First-principles data

- bare W(110) slab, bis(ethylcyclopentadienyl)ruthenium adsorbed on a full inhibitor layer of acetylacetone (enol) (bound by Hacac → C5H7O2* + ½ H2; 2.7 per nm²), 1.48 nm² surface unit cell, gas-phase pressure of 10 Pa: transition-state theory on r2SCAN+rVV10 (remark: not checked against measurements; with estimated vibrations) lg θ$_{eq}$ for molecular adsorption at 250 °C, with no reactions considered -7.6
- a-SiO$_{2}$ slab with 4.1 surface OH per nm², (cyclopentadienyl)tris(dimethylamido)hafnium adsorbed on a full inhibitor layer of butanoic acid (bound by nPrCOOH + OH* → C4H7O2* + H2O; 3.4 per nm²), less one molecule per cell,, 1.45 nm² surface unit cell, gas-phase pressure of 10 Pa: transition-state theory on optB88-vdW//r2SCAN+rVV10 (remark: not checked against measurements; one patch of a glass that a learned potential made; the slab has a lower form; with estimated vibrations) lg θ$_{eq}$ for molecular adsorption at 250 °C, with no reactions considered -1.2
- β-Si$_{3}$N$_{4}$(0001) surface terminated with 6.0 Si-H and 6.0 NH groups per nm², RuO4 adsorbed, 1.50 nm² surface unit cell, gas-phase pressure of 10 Pa: transition-state theory on optB88-vdW//r2SCAN+rVV10 (remark: not checked against measurements; an electron probably moves on adsorption) lg θ$_{eq}$ for molecular adsorption at 250 °C, with no reactions considered -6.3
- monoclinic ZrO$_{2}$($\bar{1}$11), hydroxylated (4.5 bridging OH per nm²), MoO2Cl2 adsorbed on a full inhibitor layer of aniline (bound by aniline + OH* → C6H6N* + H2O; 2.3 per nm²), less one molecule per cell,, 1.33 nm² surface unit cell, gas-phase pressure of 10 Pa: transition-state theory on HSE06-D3(BJ)//r2SCAN+rVV10 (remark: not checked against measurements; with estimated vibrations) lg θ$_{eq}$ for molecular adsorption at 400 °C, with no reactions considered 0.0
- a-Al$_{2}$O$_{3}$ slab with 7.2 surface OH per nm², bis(tert-butylimido)bis(dimethylamido)molybdenum adsorbed on a full inhibitor layer of aniline (bound by aniline + OH* → C6H6N* + H2O; 4.5 per nm²), less one molecule per cell,, 1.11 nm² surface unit cell, gas-phase pressure of 10 Pa: transition-state theory on r2SCAN+rVV10 (remark: not checked against measurements; crowded by its periodic images; one patch of a glass that a learned potential made; the slab has a lower form; with estimated vibrations) lg θ$_{eq}$ for molecular adsorption at 250 °C, with no reactions considered -8.4
- bare TiN(100) slab, methoxytrimethylsilane adsorbed, 1.16 nm² surface unit cell, gas-phase pressure of 10 Pa: transition-state theory on optB88-vdW//r2SCAN+rVV10 (remark: not checked against measurements) lg θ$_{eq}$ for molecular adsorption at 250 °C, with no reactions considered -5.6
- bare Mo(110) slab, diethylzinc adsorbed on a full inhibitor layer of aniline (bound by aniline → C6H6N* + ½ H2; 2.6 per nm²), less one molecule per cell,, 1.54 nm² surface unit cell, gas-phase pressure of 10 Pa: transition-state theory on r2SCAN+rVV10 (remark: not checked against measurements; with estimated vibrations) lg θ$_{eq}$ for molecular adsorption at 250 °C, with no reactions considered 0.0
- bare Cu(111) slab, RuO4 adsorbed on a full inhibitor layer of methanesulfonic acid (bound by MeSO3H → CH3SO3* + ½ H2; 5.4 per nm²), 1.48 nm² surface unit cell, gas-phase pressure of 10 Pa: transition-state theory on optB88-vdW//r2SCAN+rVV10 (remark: not checked against measurements; the adsorbed precursor has a lower state, perhaps behind a barrier; the adsorbed precursor is ionized, so this holds only at about one per cell; the inhibitors move aside, over an unknown barrier; the reference layer relaxed to a lower form; with estimated vibrations) lg θ$_{eq}$ for molecular adsorption at 250 °C, with no reactions considered -5.3
- bare C54-TiSi$_{2}$(001) slab, H2 adsorbed, 1.57 nm² surface unit cell, gas-phase pressure of 10 Pa: transition-state theory on optB88-vdW//r2SCAN+rVV10 (remark: not checked against measurements; the slab has a lower form) lg θ$_{eq}$ for molecular adsorption at 250 °C, with no reactions considered -6.9
- bare Ru(0001) slab, (2,4-dimethylpentadienyl)(ethylcyclopentadienyl)ruthenium adsorbed on a full inhibitor layer of pyridine (bound by pyridine → pyridine*; 2.5 per nm²), less one molecule per cell,, 1.57 nm² surface unit cell, gas-phase pressure of 10 Pa: transition-state theory on rev-vdW-DF2//r2SCAN+rVV10 (remark: not checked against measurements; with estimated vibrations) lg θ$_{eq}$ for molecular adsorption at 250 °C, with no reactions considered -2.9
- amorphous HfO$_{2}$ substrate with 6.7 OH sites per square nanometer bearing the surface-bound MoOCl$_{3}$ and Cl fragments of a dissociated MoOCl$_{4}$ molecule, H2 adsorbed, 1.19 nm² surface unit cell, gas-phase pressure of 10 Pa: transition-state theory on optB88-vdW//r2SCAN+rVV10 (remark: not checked against measurements; one patch of a glass that a learned potential made; the precursor's own reaction is doubtful; the reference surface relaxed to a lower form) lg θ$_{eq}$ for molecular adsorption at 250 °C, with no reactions considered -6.6